DFT results

Formula & Case & Theory & Remark & Result \\
\hline
α-cristobalite SiO2(101) surface with a single-silanol density of 4.9 nm⁻² & reaction O-Zr(NMe2)3* + H2O → O-Zr(NMe2)2(OH)* + HNMe2 (co-reactant's ligand exchange; following O-H* + Zr(NMe2)4 → O-Zr(NMe2)3* + HNMe2; the grafted Zr is bonded to one O and one OH of the surface), cell cross-section 1.63 nm² parallel to the surface & rev-vdW-DF2//r2SCAN+rVV10 & not checked against measurements; the starting surface has a lower form & adsorption energy before reaction, E(adsorbed) − E(separated) -0.64 eV; overall reaction energy at the best site found, separated reactants to separated products -0.60 eV \\
Si0.5Ge0.5(100)-(2×1), with one Cl on each dimer atom & etch step (*Ge)(*Si)SiCl2 + Cl(g) → (*Si)SiCl3 + *Ge• (Cl• breaking the Si-Ge back bond, from the Si side; once the site has reacted with 1 Cl2), 1.22 nm² cell & rev-vdW-DF2//r2SCAN+rVV10 & not checked against measurements; includes the strain of a crowded layer; one random arrangement of the alloy; without the halogen atom's spin-orbit coupling & E_ads of the reactant prior to reaction (more negative = stronger binding) -0.49 eV \\